Simulation summary

We ran r²SCAN+SOC on Y$_{2}$ZrP$_{3}$ (I4/mmm, tetragonal) (remark: doubtful: it includes the strain energy of another functional's geometry) and found that its formation energy is -1.74 eV atom⁻¹.
We ran vdW-DF-cx on a neutral O interstitial in HfV$_{2}$WO$_{10}$ (P4, tetragonal) (28-atom cell, from the pure elements) (remark: doubtful: it includes the strain energy of another functional's geometry) and found that its formation enthalpy is 0.03 eV.
When a neutral Cu-site vacancy (14-fold site) in SrCu$_{12}$ (C2/m, monoclinic) (26-atom cell) is calculated with DFT (r2SCAN), the average outward displacement of the defect's nearest neighbors is -0.003 Å and the largest host-atom relaxation distance is 0.191 Å.
When Ag$_{2}$GaAl$_{6}$ (C2/m, monoclinic) is calculated with r²SCAN+SOC, the N(E) within ~0.4 eV of E$_{F}$ is 0.387 states/eV per atom.
We ran DFT (r2SCAN) on Co$_{2}$Ni$_{2}$CuRu$_{2}$ (Pm, monoclinic) (remark: doubtful) and found that its enthalpy of mixing ΔH$_{mix}$ from the R3m end members Co$_{2}$Ni$_{2}$Cu$_{3}$ and Co$_{2}$Ni$_{2}$Ru$_{3}$ is 52.46 meV per atom.
When a neutral La interstitial in La$_{2}$ZrPd$_{9}$ (P4/mmm, tetragonal) (24-atom cell, from the pure elements) is calculated with MACE-MPA-0 (machine-learned potential), the formation enthalpy is 3.77 eV.
When a Mo atom occupying a Nb lattice site in ordered Ta$_{0.5}$Nb$_{0.5}$C (P4/nmm, tetragonal) (1 in 8) is calculated with GAM, the N(E) within ~0.4 eV of E$_{F}$ is 0.345 states/eV per atom.
When a (100) slab of RbTl$_{2}$F$_{7}$ (Cmmm, orthorhombic) (10.3 Å film) is calculated with DFT-PBEsol, the VBM depth below vacuum is 8.62 eV.